DFT results

compound; space group; system; theory; remark; total spin moment per cell [μB]; max. atomic spin moment ms [μB]
ScOF; P41212; P substituting for O, 1 in 16; r²SCAN; -; 1; 0.482
monoclinic ordered Hf₀.₇₅Ti₀.₂₅O₂; Pm, no. 6; niobium replacing hafnium (Nb_Hf) (site 3 of 3), 1 in 12; GGA-PBEsol; -; 1; 0.298
rhombohedral manganese carbodiimide (MnCN₂); R3̄m, no. 166; oxygen replacing nitrogen (O_N), 1 in 16; OFR2; doubtful; 0.060; 4.309
orthorhombic HfSnGe₂O₈; Cmmm, no. 65; nitrogen replacing oxygen (N_O) (next to 2 Ge and 1 Hf), 1 in 32; GGA-PBEsol; -; 1; 0.677
tetragonal PH₄I; P4/nmm, no. 129; silicon replacing phosphorus (Si_P), 1 in 8; rVV10; doubtful: the moment doesn't fit the electron count, so bands are partly filled on this k-mesh; 0.849; 0.074
WO3; Pm-3m; Ni substituting for W, 1 in 8; r²SCAN; doubtful: the moment doesn't fit the electron count, so bands are partly filled on this k-mesh; 2.593; 0.356
tetragonal YGe₂TaO₈; I4̄, no. 82; neutral missing germanium atom (V_Ge) (site 2 of 2), 24-atom cell; GGA-PBEsol; -; 4; 0.553
monoclinic sulfur trioxide (SO₃); P2₁/c, no. 14; antimony replacing sulfur (Sb_S), 1 in 8; r2SCAN+D3(BJ); -; 1; 0.802
rhombohedral MgLa₂GeO₆; R3̄, no. 148; silver replacing magnesium (Ag_Mg), 1 in 4; TASK; -; 0.998; 0.446
Y3ScO6; Cmc21; neutral Sc vacancy, 40-atom cell; r2SCAN+D3(BJ); -; 3; 0.739
monoclinic BaTeI; C2/m, no. 12; selenium replacing iodine (Se_I), 1 in 10; r²SCAN; doubtful; 0.500; 0.044
cubic lithium orthoniobate (Li₃NbO₄); I4̄3m, no. 217; iron replacing niobium (Fe_Nb), 1 in 4; GGA-PBEsol; -; 3; 2.125
GdBi2O4Cl; P4/mmm; Sn substituting for Bi, under -3% of biaxial strain in the (001) plane, 12.5% Sn; GGA-PBEsol; -; 27; 6.798
trigonal NiRhF₆ (nickel rhodium fluoride); P312, no. 149; neutral hydrogen interstitial (Hᵢ), 24-atom cell; LDA+U; -; 7.986; 1.744
triclinic PdSe₆Br₂; P1̄, no. 2; neutral missing bromine atom (V_Br), 27-atom cell; r2SCAN+D3(BJ)-ATM; -; 1; 0.486
ScSi2TaO8; I-4; neutral Si vacancy (site 1 of 2), 48-atom cell; GGA-PBEsol; -; 4; 0.625